Task: estimate the r2SCAN meta-GGA result for Br₂CsF (No. 187).
Answer: formation energy -1.46 eV per atom

Q: What does DFT (PBEsol) give for NaAcS2 (I41/amd)?
A: The formation energy is -1.83 eV per atom.

Q: What does r2SCAN meta-GGA give for Cu₂SnTh (No. 194)?
A: The formation energy is -0.42 eV per atom.

Q: What does r²SCAN+rVV10 give for ILa₃Ni₄ (No. 187)?
A: The formation energy is -0.57 eV per atom.

Task: estimate the r²SCAN+rVV10 result for scheelite-type CaO₄Se.
Answer: formation energy -1.88 eV per atom
As measured, CaO4Se (phase not stated) has a formation enthalpy of -1112.1 kJ/mol, or -1.9211 eV/atom (powder, 298 K, solution calorimetry).

Q: What does DFT (PBEsol) give for BaCdGeS4 (Ama2)?
A: The formation energy is -1.04 eV per atom.

Task: estimate the r2SCAN meta-GGA result for tetragonal PtS.
Answer: formation energy -0.55 eV per atom
Experimentally, it has a formation enthalpy of -83.7 kJ/mol, or -0.434 eV/atom (powder, 298 K).

Q: What does r2SCAN meta-GGA give for Li3GaGeO5 (C2/m)?
A: The formation energy is -2.14 eV per atom.

Q: What does r2SCAN meta-GGA give for Bi2ThO5 (R-3m)?
A: The formation energy is -2.29 eV per atom.

Task: estimate the r²SCAN+rVV10 result for CaF₈SrZn₂ (No. 82).
Answer: formation energy -3.43 eV per atom

Task: estimate the r2SCAN meta-GGA result for AlO₄Ta (No. 12).
Answer: formation energy -3.21 eV per atom

Q: What does r²SCAN+rVV10 give for Br₄FNa₂Sc (No. 123)?
A: The formation energy is -2.20 eV per atom.

Task: estimate the r2SCAN meta-GGA result for orthorhombic Co₂P.
Answer: formation energy -0.41 eV per atom
Measurements on it find a formation enthalpy of -44.8 kcal/mol, or -0.648 eV/atom (298 K).

Task: estimate the r²SCAN+rVV10 result for CsHSSi (No. 11).
Answer: formation energy -0.77 eV per atom

Task: estimate the r²SCAN+rVV10 result for Cr2BrCl4F (P1).
Answer: formation energy -1.72 eV per atom

Task: estimate the DFT (PBE) result for Hf₃K₂Se₆ (No. 12).
Answer: formation energy -1.35 eV per atom